formula & space group & system & functional & remark & result \\
\hline
Fe2P-type GePd$_{2}$ & - & - & PBEsol & - & cell volume per atom 15 Å³ per atom \\
C & Ia$\bar{3}$, No. 206 & B$_\text{C}$ defect, on 1 of 32 sublattice sites & PBEsol & - & energy of substitution 1.4 eV \\
ruthenium nickel germanide RuNiGe$_{4}$ & R$\bar{3}$m, No. 166 & V$_\text{Ni}$[0] defect, supercell size: 24 atoms, reference: pure elements & revPBE & doubtful: it includes the strain energy of another functional's geometry & formation energy 1.3 eV \\
Bi4Sb2Te9 & - & Ti substituting for Sb in a sheet, 1 in 4 & HSE06 & doubtful & electron affinity 4.1 eV \\
LaOS & Cmce, No. 64 & (1 1 0) surface plane, 10.7 Å thin film & HSE06@PBE & - & IP 4.1 eV \\
B$_{2}$NP & R3m, No. 160 & (11$\bar{2}$0) surface plane, 8.7 Å thin film & PET-OMat-S (machine-learned potential) & - & surface energy per unit area 0.4 J/m² \\
Br$_{5}$ClF$_{6}$Ti$_{3}$ & C2, No. 5 & - & PBE+D3(BJ) & - & ρ 3.141 g/cm^3; nearest-neighbor distance averaged over all atoms 2.120 angstrom; length of lattice vector a 8.727 angstrom; b-axis lattice constant 16.02 angstrom; unit-cell parameter c 5.521 angstrom; cell angle beta (conventional cell) 108.4 deg \\
BGaP$_{2}$ & R3m, No. 160 & - & r²SCAN & - & length of lattice vector a 3.528 angstrom; unit-cell parameter c 17.61 angstrom \\
nickel sulfide NiS & P4$_{2}$/mmc, No. 131 & - & PBE & - & length of lattice vector a 3.333 angstrom; unit-cell parameter c 5.764 angstrom \\
phenacite-type Ge$_{3}$N$_{4}$ & - & O$_\text{N}$ defect (site 1 of 2), on 1 of 16 sublattice sites & PBEsol & - & length of lattice vector a 8.085 angstrom; unit-cell parameter c 3.107 angstrom; avg. dopant–NN distance (3 neighbors) 1.917 angstrom; change in cell volume per atom 1.737 % \\
AlAsIn$_{2}$P$_{2}$ & P3m1, No. 156 & (11$\bar{2}$0) surface plane, 4.2 Å thin film & HSEsol & - & electron affinity 3.4 eV \\
AlAs$_{2}$GaIn$_{4}$Sb$_{4}$ & Cm, No. 8 & - & PBE+D3(BJ) & doubtful: it includes the strain energy of another functional's geometry & ΔH$_{f}$ -0.1 eV atom⁻¹ \\
Mo2Re & Fmmm & (100) surface, 6.2 Å film & PBEsol & - & surface energy per unit area 3.3 J/m² \\
lead cadmium tin telluride PbCdSnTe$_{3}$ & P3m1, No. 156 & Sn$_\text{Te}$[0] defect (next to 3 Pb and 3 Sn), simulation box of 24 atoms & LDA & - & electronic DOS in a window of about ±0.4 eV centered on the Fermi energy 0.331 states/eV per atom \\
TiW$_{2}$ intermetallic & Fmmm, No. 69 & (1 0 0) surface plane, 7.8 Å thin film & PBEsol & - & work function Φ 4.1 eV \\
CoTi & Pm-3m & (110) surface, 12.5 Å film & MEAM (force field) & - & surface energy per unit area 2.8 J/m² \\